DFT results

* TaIrSr₂O₆ (space group Fm3̄m): DFT-r2SCAN calculated minimum direct energy gap 2.15 eV, calculated band gap in the presence of spin-orbit coupling 2.01 eV
* BaPtSn2Ge (space group I4mm): DFT-r2SCAN plasma frequency ωp 3.83 eV, √⟨v_F²⟩ 6.91 ×10⁵ m/s, ρ0 × λ 24.4 ×10⁻¹⁶ Ω m², minimum unscreened plasma frequency 3.54 eV, largest principal plasma frequency 3.96 eV, resistivity scaling figure of merit ρλ for the best axis 23.5 ×10⁻¹⁶ Ω m²
* PtPdY₂ (space group P2₁/m): DFT-r2SCAN L* 74, a* value 0.00, CIELAB yellow-blue coordinate b* 1, C* 1
* WThBaN₄ (space group P2₁/m): DFT-r2SCAN electron effective mass m* 1.20 m₀